DFT results

LaGeP$_2$ (No. 1) by r2SCAN+rVV10 => ΔH$_f$ -0.90 eV/atom
ScZn$_2$Ga (No. 63) by DFT-r2SCAN => ΔH$_f$ -0.42 eV/atom
Ag$_2$IrWO$_6$ (No. 63) by DFT-r2SCAN => ΔH$_f$ -1.15 eV/atom
Na$_2$Mg$_3$Pb$_2$ (No. 166) by DFT-r2SCAN => ΔH$_f$ -0.19 eV/atom
K$_3$OsNb$_2$O$_9$ (No. 194) by DFT-r2SCAN => ΔH$_f$ -2.33 eV/atom
N$_3$Cl (No. 57) by HSE06+D3 => ΔH$_f$ 0.77 eV/atom
Bi$_3$ScO$_6$ (No. 148) by DFT-r2SCAN => ΔH$_f$ -1.87 eV/atom
Sr3YFeN4 (P-1) by DFT-r2SCAN => ΔH$_f$ -0.96 eV/atom
Sr$_2$AlS$_3$ (No. 7) by DFT-r2SCAN => ΔH$_f$ -1.96 eV/atom
Li$_2$Mn$_2$GeO$_5$ (No. 36) by r2SCAN+U => ΔH$_f$ -2.06 eV/atom
FeBSe$_3$ (No. 164) by r2SCAN+rVV10 => ΔH$_f$ -0.13 eV/atom
WOI$_2$ (No. 59) by r2SCAN+rVV10 => ΔH$_f$ -0.87 eV/atom
BaAuInO$_4$ (No. 13) by DFT-r2SCAN => ΔH$_f$ -1.52 eV/atom
NbO2F (Cc), no spin by r2SCAN+U+rVV10 => ΔH$_f$ -3.00 eV/atom
Ta$_8$Mn$_7$In$_5$ (No. 47) by DFT-r2SCAN => ΔH$_f$ -0.06 eV/atom
BiSc3Te6 (Pmc21) by r2SCAN+rVV10 => ΔH$_f$ -1.14 eV/atom